DFT results

[DFT-r2SCAN] Hf16H (No. 156), spin-unpolarized: density ρ = 13.13 g/cm3, cohesive energy (E_coh) = 6.15 eV per atom, D(E_F) = 0.681 per eV per atom
[r2SCAN+rVV10] Zr6FeAl2 (No. 189): B_0 = 103 GPa
[DFT-r2SCAN] InAsS4 (No. 82), (121) surface plane: E_surf = 0.27 J m-2
[r2SCAN+rVV10] ZrHg7As16 (No. 5): volume = 23.9 A^3/atom
[r2SCAN+rVV10] Sc2SbSe (No. 59): volume = 23.1 A^3/atom
[r2SCAN+rVV10] ordered Sn0.125Ge0.875 (No. 215), (311) surface plane: E_surf = 1.12 J m-2
[band alignment in G0W0 (on r2SCAN's bands)] HfSiO4 (I41/amd), (100) surface: ionisation energy of the most stable surface (G₀W₀) = 9.87 eV, G0W0 electron affinity of the most stable surface = 1.59 eV
[DFT-r2SCAN] Ag2ZrTe3 (No. 12): formation energy from the elements = -0.58 eV per atom
[an optimally tuned hybrid with spin-orbit coupling] Lu2UO6 (No. 71): calculated band gap = 2.94 eV
[DFT-r2SCAN] β-NaFeO2-type zinc germanium dinitride, (110) surface plane (remark: may be polar): E_surf = 1.95 J m-2
[DFT-r2SCAN] HfPtZn (No. 63), (001) surface plane: work function Φ = 4.23 eV
[DFT-r2SCAN] Hf6Al7 (No. 166): B_0 = 125 GPa
[r2SCAN+rVV10] La3Mg7In4 (No. 12): B_0 = 48 GPa
[DFT-r2SCAN] Ta2Ni5 (No. 72): magnetic moment per atom = 0.00 μ_B/atom
[the study of doping limits (r2SCAN, against HSE06's band edges)] CaZrGeO5 (No. 2): E_CBM − E_pin for n-type doping = 1.27 eV, p-type dopability limit above the valence band edge = 1.63 eV
[DFT-r2SCAN] Ba2Sb2O7 (No. 74): high-frequency dielectric constant ε_∞ = 3.98, min ω_opt(Γ) = 42 cm^-1, highest optical phonon frequency for q → 0 including the nonanalytic term = 753 cm^-1
[DFT-r2SCAN] TiGe2O6 (P42/mnm): calculated band gap = 1.94 eV
[DFT-r2SCAN] MgInF5 (No. 15), (10-1) surface plane: CO bond distance in the adsorbed state = 1.118 Å
[DFT-r2SCAN] YZr26P27 (No. 225): volume = 18.7 A^3/atom
[the study of adsorption in the RPA (on RPBE's orbitals and r2SCAN+rVV10's structures)] anti-K2NiF4-type Sr4Sb2O, (001) surface plane, sites: 1: H adsorption energy (RPA) = 0.85 eV
[r2SCAN+rVV10] CaPb2 (No. 141): magnetic moment per atom = 0.00 μ_B/atom
[DFT (LDA)] Pt13B2 (No. 2): magnetic moment per atom = 0.00 μ_B/atom
[revTPSS] Ti3SiN (Cmcm): density ρ = 4.78 g/cm3, D(E_F) = 0.47 per eV per atom
[r2SCAN+rVV10, from the elastic constants] LiGe (No. 88): polycrystalline longitudinal sound velocity = 4.63 km s⁻¹, S-wave velocity V_S of the polycrystalline aggregate = 2.70 km s⁻¹, Debye temperature (T_D) derived from the elastic tensor = 345 K